With r2SCAN, we obtain for SrMgCr(PO4)2 (space group P-1) a density of 3.82 g/cm³, an energy above competing phases of 53 meV/atom and a cohesive energy of 5.55 eV/atom.
With r2SCAN, we obtain for K2PtAg3 (space group R-3m) a volume of 22.2 Å³ per atom.
Calculations on zinc metagermanate (space group Pnma) with HSE06 yield a volume of 9.2 Å³ per atom.
With r²SCAN+rVV10, harmonic, we obtain for Tb4C2N (space group R-3m) (element: C) a lowest optical phonon at Γ (negative if imaginary) by r2SCAN of 52 cm⁻¹, a highest phonon at Γ without the LO shift by r2SCAN of 552 cm⁻¹, a lowest phonon among the waves that double the cell (negative if imaginary) by r2SCAN of 3 cm⁻¹, a most imaginary phonon (negative, or 0 if there is none) by r2SCAN of 0 cm⁻¹, a top of the phonon spectrum by r2SCAN of 576 cm⁻¹ and a mean phonon frequency by r2SCAN of 249 cm⁻¹.
With the Wannier-Mott model (on r²SCAN's masses and permittivity), we obtain for strontium gallium tantalate (space group I4/m) a binding energy of the exciton by the Wannier-Mott model of 0.612 eV and a radius of the exciton by the Wannier-Mott model of 2.8 Å.
With HSE06, we obtain for Ho2O2Se (space group P-3m1) a lattice thermal conductivity in its best direction at 300 K by the Boltzmann equation in HSE06 of 16.70 W/(m K).
Calculations on ZnGa4As4S (space group R3m) with Boltzmann equation in r²SCAN yield a share of the lattice thermal conductivity that is tunnelling between modes at 300 K by the Boltzmann equation in r2SCAN of 0.87 %, a ratio of the best direction's lattice thermal conductivity to the worst's at 300 K by the Boltzmann equation in r2SCAN of 1.30, a lattice thermal conductivity in its worst direction at 300 K by the Boltzmann equation in r2SCAN of 17.10 W/(m K), a mean width of the phonons, as a share of their frequency, at 300 K by the Boltzmann equation in r2SCAN of 1.03 %, a mean lattice thermal conductivity at 300 K by the Boltzmann equation in r2SCAN of 20.56 W/(m K) and a mean lattice thermal conductivity in r2SCAN at 300 K in grains of 20 nm of 4.08 W/(m K).
With r²SCAN+rVV10, we obtain for HgGe2Bi2 (space group I4/mmm) a formation energy of 0.27 eV per atom.
Calculations on chalcopyrite MgSiAs2 (space group I-42d) with r²SCAN with independent particles and HSE06's gap yield a spread of the onset of absorption between polarisations of 0.25 eV, an electronic permittivity by independent particles of 8.58, a limiting solar efficiency of a film 500 nm thick of 6.7 % and an absorption coefficient at 589 nm of 0.01 per μm.
Calculations on Na6MgCl8 (space group Fm-3m) with r2SCAN yield a formation energy of -2.12 eV per atom.
With isotropic Eliashberg theory in PBEsol, we obtain for ScHfN2 (space group R-3m) a superconducting temperature by isotropic Eliashberg theory of 0.8 K.
Calculations on LiVSiO4 (space group Pnma) (temperature: 300) with Boltzmann equation in r²SCAN+U (remark: without scattering by spins) yield a mean lattice thermal conductivity at 300 K by the Boltzmann equation in r2SCAN+U of 7.38 W/(m K), a lattice thermal conductivity in its worst direction at 300 K by the Boltzmann equation in r2SCAN+U of 5.51 W/(m K) and a ratio of the best direction's lattice thermal conductivity to the worst's at 300 K by the Boltzmann equation in r2SCAN+U of 1.53.
With G0W0 from r²SCAN (with r²SCAN's spin-orbit coupling added), we obtain for BiMg2InN4 (space group Pmn2_1) a theoretical least direct gap by G0W0 with spin-orbit coupling of 1.44 eV and a theoretical excess of the least direct gap over the band gap by G0W0 with spin-orbit coupling of 0.00 eV.
Calculations on 1T-tin(IV) selenide (space group P-3m1) with HSE06+D3 yield a formation energy of -0.45 eV per atom. Experiment gives SnSe2 (P-3m1) a formation enthalpy of -125 kJ/mol (298 K).
With r2SCAN, we obtain for La2Fe2Co15 (space group R-3m) a volume of 13.3 Å³ per atom.
With r2SCAN, we obtain for Zn4OS3 (221) (space group P-43m) a surface energy of 0.70 J/m².
Calculations on V3Fe (211) (space group Pm-3n) (without spin polarization) with PBEsol yield a surface energy of 3.35 J/m².
With r2SCAN, we obtain for Ti2Ga3 (space group P4/m) a root-mean-square Fermi velocity of 3.87 10⁵ m/s, a plasma frequency along a of 3.88 eV, a plasma frequency along b of 3.88 eV and a plasma frequency along c of 2.93 eV.
With r²SCAN+rVV10, we obtain for calcium thiogallate (space group R-3m) a density of 3.27 g/cm³, an energy above competing phases of 109 meV/atom and a cohesive energy of 4.16 eV/atom.
With r²SCAN+rVV10, we obtain for LiAsF6·3H2O (space group P6_3mc) a formation energy of -1.81 eV per atom.
With r2SCAN, we obtain for PdIr2F9 (space group P321) (remark: without scattering by electrons or spins) a lattice thermal conductivity along a at 300 K by the Boltzmann equation in r2SCAN of 3.04 W/(m K), a lattice thermal conductivity along b at 300 K by the Boltzmann equation in r2SCAN of 3.04 W/(m K), a lattice thermal conductivity along c at 300 K by the Boltzmann equation in r2SCAN of 5.38 W/(m K), a mean lattice thermal conductivity with one isotope of each element at 300 K by the Boltzmann equation in r2SCAN of 3.84 W/(m K) and a lattice thermal conductivity in its best direction at 300 K by the Boltzmann equation in r2SCAN of 5.38 W/(m K).
Calculations on Mg5CdS6 (space group P31m) (wavelength: 355, thickness: 2000, diameter: 80, bias: 5, gap: HSE06, bands: semilocal) with AMSET (on r²SCAN's bands) yield a mobility of electrons in the photodiode of 120.4 cm²/(V s) and a mobility of holes in the photodiode of 6.5 cm²/(V s).
Calculations on Pd2SbTe (space group P-6m2) with r2SCAN yield a ratio of the second-greatest to the greatest of the three principal plasma energies of 1, a share of sunlight that a flat surface absorbs of 29 %, a transmittance of daylight through a film 10 nm thick of 31 %, a plasmonic quality −ε1/ε2 at 633 nm of 0.87, a reflectance at 633 nm of 70 % and a contrast of the reflectance between polarisations at 633 nm of 8 points.
Calculations on ScInSe3 (space group Cmc2_1) with HSE06+D3 yield a highest vibration at Γ, without the longitudinal shift, in HSE06 of 295 cm⁻¹, a share of the strongest infrared line in the strength of all, in HSE06 of 29 %, a strength of the strongest infrared line in HSE06 of 518 km/mol per formula unit, a strength per volume of all the infrared lines in HSE06 of 14.58 km/mol per Å³ and a frequency of the strongest infrared line in HSE06 of 209 cm⁻¹.
With r²SCAN+U, with HSE06's ε∞, we obtain for Sr4V4O11 (space group Pm) a highest vibration at Γ, with the longitudinal shift of 790 cm⁻¹ and a static birefringence of 2.00.
With r²SCAN+U, we obtain for CaVO2 (space group R-3m) a free path beyond which half of the heat is carried at 300 K by the Boltzmann equation in r2SCAN+U of 50.4 nm and a share of the heat-carrying phonons' scattering that is by four-phonon collisions at 300 K by the Boltzmann equation in r2SCAN+U of 5.4 %.
Calculations on calcite-type scandium borate with r²SCAN with the gap of HSE06, with independent particles yield a highest principal refractive index at 532 nm of 1.87.
With r²SCAN+U, we obtain for K2LiCuF6 (space group Fm-3m) a free path beyond which half of the heat is carried at 300 K by the Boltzmann equation in r2SCAN+U of 9.2 nm and a share of the heat-carrying phonons' scattering that is by four-phonon collisions at 300 K by the Boltzmann equation in r2SCAN+U of 18.7 %.
With PBEsol, we obtain for LaHg2 (space group P6/mmm) a logarithmic mean energy of the phonons that couple of 6.8 meV, a London penetration depth without defects of 51 nm, a coherence length without defects of 214 nm, a spread of the superconducting gap over the Fermi surface of 53 % and a product of λ and the phonons' mean square energy of 50 meV².
With r²SCAN, from the Fermi surface, we obtain for titanium trialuminide (space group I4/mmm) a mean plasma frequency of 3.34 eV.
With LDA, we obtain for magnesium metaborate (space group C2/c) a formation energy of -2.88 eV per atom.
Calculations on Sc2Se2S (space group C2/m) with r²SCAN's bands fitted to HSE06's (with spin-orbit coupling) yield a band gap of the bands used, in HSE06 with spin-orbit coupling of 1.41 eV.